Calculated properties

(10-12)-oriented hexagonal CaHf2ZrN4 surface (space group P63/mmc) by r²SCAN → workfunction 3.21 eV
(331)-oriented L21 Rh2MnSi surface by r²SCAN → workfunction 4.38 eV
(103)-oriented tetragonal VNi2Be surface (space group P4/mmm), spin-restricted by r²SCAN → workfunction 4.79 eV
Ta7N9 (space group Immm), (001) surface by r²SCAN → workfunction 3.10 eV
Mo3C (space group P4/nmm), (001) surface by GGA-PBEsol → workfunction 4.27 eV
(010)-oriented orthorhombic BaLa2IrPdPt surface (space group Cmcm) by r2SCAN+rVV10 → workfunction 1.92 eV
orthorhombic TiNiSi (space group Pnma), (112) surface, no spin by r²SCAN → workfunction 4.49 eV
(011)-oriented monoclinic Zr6Ga2C surface (space group P21/c) by r²SCAN → workfunction 3.97 eV
(111)-oriented orthorhombic Sc2Ru3Ga surface (space group Cmmm) by r²SCAN → workfunction 4.18 eV
LaCo2Al3 (space group P6/mmm), (11-20) surface by r²SCAN → workfunction 3.86 eV
(011)-oriented orthorhombic YIrZn surface (space group Cmcm) by r²SCAN → workfunction 3.45 eV
(001)-oriented tetragonal PdZrTe surface (space group P4/nmm) by r²SCAN → workfunction 4.68 eV
Hf2WC3 (space group C2/m), (131) surface by r²SCAN → workfunction 3.37 eV
(10-14)-oriented rhombohedral Y2BiSb surface (space group R-3m) by r²SCAN → workfunction 4.01 eV
(010)-oriented orthorhombic MgNiIr5CdB2 surface (space group Cmmm) by r²SCAN → workfunction 4.64 eV
(11-2)-oriented triclinic Ni7PdSi8 surface (space group P-1), spin-restricted by r²SCAN → workfunction 5.08 eV